Computed values

formula, symmetry, system, measured, theory, remark, E_vac − EF [eV]
(101) europium iron arsenide surface, I4/mmm, 11.0 Å thick layer, -, r²SCAN, doubtful, 4.52
FeCoB2, Pmc21, "(010) surface, 7.9 Å film", -, GGA-PBE, -, 4.58
HfTeS₂, P2₁/m, "two-dimensional (2D) nanosheet, 2-layer", -, optB88-vdW, -, 4.76
(001) W₂MoSi₆ surface, C222, 6.6 Å thick layer, -, GGA-PBEsol, -, 4.40
(111) NiCu₂ surface, Fm-3m, 19.0 Å thick layer, -, GGA-PBE, -, 4.98
(110) RuCuAl surface, F-43m, 9.9 Å thick layer, -, r²SCAN, -, 3.75
(100) rutile vanadium dioxide surface, -, 11.3 Å thick layer, VO2 (P21/c): work function = 4.81 eV, GGA-PBEsol, -, 5.67
TiCrSb2, -, "(10-10) film, about 14 Å thick, with P for the outermost Sb", -, r²SCAN, doubtful, 4.66
(11-20) CoZnAsBr surface, R3m, 7.0 Å thick layer, -, RPBE, -, 4.28
W3Ni, Pm-3m, "(111) surface, 6.7 Å film", -, GGA-PBE, -, 4.99
antimony triselenide, -, "neutral antimony monovacancy (V_Sb) (3-fold site) in a sheet, cell size N_atoms = 30", -, GGA-PBE, doubtful, 5.26
(100) LaPdGa₃ surface, I-4m2, 8.5 Å thick layer, -, GGA-PBE, -, 3.62